Sb monomer at an A step (square microfacet) on Cu(111) | transition-state theory on RPBE with r2SCAN+rVV10's prefactor (remark: the same calculation in r2SCAN+rVV10 missed its lab check on barriers; only a scale, as the barrier is under 3 kT) | rate per path of hopping on the terrace (25 °C): 2.6e+11 s⁻¹ | rate per path of hopping on the terrace (100 °C): 3.7e+11 s⁻¹ | rate per path of hopping on the terrace (250 °C): 5.7e+11 s⁻¹ | rate per path of hopping on the terrace (400 °C): 7.3e+11 s⁻¹
Fe adatom at a close-packed Nb(110) step | transition-state theory on RPBE with PBEsol's prefactor (remark: the same calculation in r2SCAN+rVV10 missed its lab check on barriers; the adatom is metastable, as it's lower once it enters or rearranges the surface; the slab's magnetism may be an artefact) | rate per path of hopping on the terrace (25 °C): 2.3e+07 s⁻¹ | rate per path of hopping on the terrace (100 °C): 2.2e+08 s⁻¹ | rate per path of hopping on the terrace (250 °C): 3e+09 s⁻¹ | rate per path of hopping on the terrace (400 °C): 1.3e+10 s⁻¹